Simulation summary

With GGA-PBEsol, we obtain for Ni3PdZn4 intermetallic in I4/mmm a phonon contribution to the resistivity at T = 300 K along the best-conducting axis of 2.72 μΩ-cm, a ratio of the resistivity along the least conductive direction to that along the most conductive of 2.01, an electron-phonon resistivity at 77 K in the Ziman approximation of 0.68 μΩ-cm, a phonon-limited (1/ρ)(dρ/dT) at T = 300 K of 0.358 % per K, a Drude relaxation time at 300 K of 29.7 fs and a PBEsol plasma energy of 6.34 eV.
With r²SCAN+rVV10, we obtain for Cs2CdGeTe4 in Fddd (temperature: 300) a highest principal lattice thermal conductivity (LTC) at 300 K from an r2SCAN phonon BTE calculation of 0.53 W m-1 K-1, an isotropic average of the lattice thermal conductivity tensor at 300 K without isotopic disorder (phonon Boltzmann equation, r2SCAN meta-GGA) of 0.37 W m-1 K-1, a four-phonon contribution to the total scattering rate of heat-carrying phonons at 300 K (BTE, r2SCAN) of 18.5 %, a MFP below which phonons contribute 50% of κ_lat at 300 K (r²SCAN, BTE) of 6.0 nm, a κph,a (300 K, r2SCAN BTE) of 0.53 W m-1 K-1 and a r2SCAN lattice thermal conductivity κL in the b direction at 300 K from the phonon Boltzmann equation of 0.28 W m-1 K-1.
With r²SCAN, we obtain for Sc2HfIr3 intermetallic in Cmmm an E_f of -1.08 eV per atom.
Calculations on the scandium zirconium oxide Sc11ZrO16 in I4/mmm with r²SCAN yield a width of the transparency window above the lowest plasmon of 0.29 eV, a photon-energy span of the hyperbolic band of 0.01 eV, a chroma C* of 60, a lightness L* of 63, a CIELAB a* of 42 and a b* value of 42.
Calculations on the (100) facet of osmium iridium aluminum silicide OsIrAlSi3 in Aea2 with r²SCAN yield an E_surf of 2.52 J/m2.
With r²SCAN+rVV10, we obtain for Cu3VSeS3 in R3m an E_f of -0.66 eV per atom.
Calculations on the (100) facet of calcium nickel carbide CaNiC in P42/mmc with r²SCAN yield a WF of 1.69 eV.
With r²SCAN, we obtain for In5SnO6(OH)6 in P1 a shear modulus μ of 65 GPa and a modulus of elasticity in tension of 168 GPa.
With r²SCAN+rVV10, we obtain for SrY3Te4 in R3m a net spin moment of 0.00 μB/atom.
With r²SCAN, we obtain for Ca7MgPd intermetallic in F-43m a K0 of 21 GPa.
With r²SCAN+U, we obtain for Tl3MoF6 in P21/c (remark: the magnetic order is undecided) a maximum on-site magnetic moment of 1.76 Bohr magnetons, a μ0M of 0.18 T and an E(lowest non-FM order) − E(FM) of 0.0 meV per magnetic atom.
Calculations on the strontium iron oxide SrFe2O4 in P21/c with r²SCAN yield a shear modulus μ of 32 GPa and a modulus of elasticity in tension of 83 GPa.